Calculated properties

At the DFT-PBEsol level, Cs₂RbK₃At₆ in Cm shows a hole conductivity effective mass (directional harmonic mean) of 0.864 m0, a polycrystalline shear modulus in the Voigt-Reuss-Hill approximation of 4.64 GPa, a Hill-averaged Young's modulus of 12.08 GPa, a max. Γ phonon freq. (computed cell) of 110.7 1/cm, an E_mix (ref. CsK₂At₃ and CsRb₂At₃, both P-3m1) of 0.780 meV per atom and a Hill-averaged Poisson ratio of 0.301.